Calculated properties

## B1 magnesium monosulfide, (001)-oriented surface, 13.1 Å thick layer
r²SCAN+rVV10 results
electron affinity: 2.46 eV

## zinc silicon nitride (ZnSiN₂) [P3m1], (112̄0)-oriented surface, 9.1 Å thick layer
PBEsol results
surface energy: 1.14 J/m2

## As1 Tl1 [F4̄3m], (110)-oriented surface, 9.0 Å thick layer
r²SCAN results
electron affinity: 4.49 eV

## Hf1 Ni2 Sn2 Zr1 [R3m]
PET-OMat-S+D3(BJ) (machine-learned potential) results
lowest optical phonon at the zone centre (negative if imaginary): 114.7 cm⁻¹

## nickel monosilicide (NiSi) [Pmmn], (010)-oriented surface, 9.8 Å thick layer
PBEsol results
work function: 4.95 eV
experiment: NiSi (Pnma): work function = 4.7 eV

## S2 Se1 Te3 Zn6 [P31m]
PET-MAD-S 1.6 (machine-learned potential) results
bulk modulus: 56 GPa

## Sn3SSe2 [P-3m1], (10-10) surface, 3.6 Å film
LDA results
remark: doubtful: it includes the strain energy of another functional's geometry
surface energy: 0.61 J/m2

## wurtzite gallium mononitride, neutral F interstitial, 36-atom supercell, N-rich conditions
LDA results
remark: doubtful: it includes the strain energy of another functional's geometry
defect formation energy: 0.41 eV

## TlGaSeTe [R3m]
PET-MAD-S 1.6 (machine-learned potential) results
remark: doubtful: it includes the strain energy of another functional's geometry
energy of formation: -0.32 eV/atom

## Bi4S3Se3 [C2/m], sheet, 2 layers
PBE+D3 results
ionization energy: 5.84 eV

## Au1 Cu1 Sn2 [P3̄m1], (112̄0)-oriented surface, 6.3 Å thick layer
RPBE results
density of states within about 0.2 eV of the Fermi level: 0.616 states/eV per atom

## bismuth selenide chloride (BiSeCl) [Pnma], (001)-oriented surface, 15.0 Å thick layer
PBE+D4 results
remark: doubtful: it includes the strain energy of another functional's geometry
surface energy: 0.21 J/m2

## Se1 Te1 Zr1 [P3m1], 2D sheet, 2 layers thick
PBE+D3(BJ) results
density of states within about 0.2 eV of the Fermi level: 0.254 states/eV per atom

## YAlO3 [R-3c], Ba substituting for Y, 12.5% Ba
PBE results
lattice constant a: 5.340 Å
lattice constant c: 12.87 Å
mean distance from the doped site to its 3 nearest neighbours: 2.502 Å
change in volume per atom: 2.242 %

## rutile vanadium(IV) oxide
LDA results
lattice constant a: 4.534 Å
lattice constant c: 2.722 Å
density: 4.921 g/cm³
mean distance to the nearest neighbour: 1.884 Å
shortest distance between two atoms: 1.884 Å
experiment: a = 4.55, c = 2.87 Å (rutile type), density = 4.65 g/cm³ (tetragonal, theoretical density)

## zinc-blende SnC [F-43m], (110) surface, 3.6 Å film, hydrogen-capped
r²SCAN results
calculated band gap: 3.32 eV